quartz-type germania, v$_\text{Ge}$ center, spin state with total moment 0 μB for defect charge 0 and 1 μB for defect charge -1, metastable form of the defect at charge -1 by r2SCAN meta-GGA (remark: one charge is never the lowest (negative U); such barriers missed their lab check, and real ones can be far lower) => classical capture barrier from the configuration-coordinate curves (hole capture at charge -1) 1.56 eV
gaseous InF3(OMe2), name: (dimethyl ether)trifluoroindium by binary-encounter-Bethe (BEB) theory on G0W0 levels//ωB97X-D3(BJ) (remark: not checked against measurements) => electron-impact ionization rate coefficient (Maxwellian electrons, kT = 2 eV) 8.1e-17 m³/s, electron-impact ionization rate coefficient (Maxwellian electrons, kT = 3 eV) 1.1e-15 m³/s, electron-impact ionization rate coefficient (Maxwellian electrons, kT = 5 eV) 1e-14 m³/s, electron-impact ionization rate coefficient (Maxwellian electrons, kT = 10 eV) 7.2e-14 m³/s
4H-silicon carbide, Ti$_\text{Si}$-Mg$_\text{Si}$, 4H polytype, charge 0, spin 1, on the quasi-cubic site of Si and the quasi-cubic site of Si, about C1 symmetry, nucleus: Mg with 4 C at 2.04 to 2.14 Å, part of the defect, 2.14 Å from the atom with the most spin by PBEsol on HSE06 geometries (remark: the ground state is unsure; the isotropic part lacks core polarization) => isotropic ²⁵Mg hyperfine coupling a 2.46 MHz, axial ²⁵Mg hyperfine coupling b (A∥ = a + 2b) 1.28 MHz
single Ru adatom at a square-microfaceted A step of Ru(0001) whose edge has Si in every third site by GGA-PBEsol (remark: the same calculation in r2SCAN+rVV10 missed its lab check on barriers; functionals disagree on its spin; the added element's arrangement is assumed) => hopping barrier along the step's foot 1.294 eV, barrier for descending the step by a hop, from its upper edge 0.818 eV, Ehrlich-Schwoebel barrier by a hop (descent saddle less terrace saddle) 0.154 eV, barrier for descending the step by exchange, from its upper edge 0.365 eV, Ehrlich-Schwoebel barrier by exchange (descent saddle less terrace saddle) -0.300 eV
hydrogen-covered germanium (001) 2×1 surface, reaction H* + H* → H2(g) (recombinative desorption) at facing atoms of two dimer rows (Ge-H and Ge-H), 2.56 nm² simulation cell by r2SCAN+rVV10 (remark: not checked against measurements) => reaction energy (to the separated products) 1.68 eV, reaction energy (to the adsorbed products, before desorption) 1.64 eV, desorption energy of the gaseous product 0.04 eV
AlN(0001), with three F for every four top Al atoms, N atom (bonded to 2 C and Hf; one of 2 alike) of intact adsorbed Hf(NMe2)4, coverage 1.00 per nm² by r2SCAN ΔSCF on r2SCAN+rVV10 geometries (remark: not checked against measurements; the slab has an unscreened polarization field; partly dissociated, with a bond stretched by over 18%; a bond of the surface opens) => core-level N 1s binding-energy shift (relative to N bonded to 2 C and Hf in gaseous Hf(NMe2)4) 0.49 eV, initial-state part of the N 1s shift (relative to N bonded to 2 C and Hf in gaseous Hf(NMe2)4) 1.43 eV, final-state (screening) part of the N 1s shift (relative to N bonded to 2 C and Hf in gaseous Hf(NMe2)4) -0.94 eV
In-Ga-O in the amorphous phase (In:Ga at. ratio 1:5), Ga atom (bonded to 4 O; 3.23 Å from the defect) at interstitial H (charge -1; as a hydroxyl; nearest metals Ga at 2.3 Å, Ga at 2.7 Å, Ga at 2.7 Å, Ga at 2.7 Å and In at 2.8 Å) by HSE06 on r2SCAN geometries (remark: such values missed their lab check; a learned potential made the glass; metals trap two of the electrons, and in HSE06 such forms are almost never as stable as charge +1; includes a lasting rearrangement of the glass) => quadrupole coupling C_Q of ⁷¹Ga 14.6 MHz
Ge DB (Ge_2Si back-bonded) near SiO$_2$/relaxed Si$_{0.25}$Ge$_{0.75}$(001), 0.5 Å into the Si0.25Ge0.75 from interface 2, total charge 0, reaction: Ge• + HF → Ge-F + H by HISS + transition-state theory with a kT/h prefactor (remark: one path at one site in one model; the released atom ends up bonded, not free; not checked against measurements) => log10 of the zero-point-corrected forward rate per second (at 125 °C) -4.0, log10 of the zero-point-corrected forward rate per second (at 400 °C) 3.1, log10 of the zero-point-corrected reverse rate per second (at 125 °C) -7.4, log10 of the zero-point-corrected reverse rate per second (at 400 °C) 1.1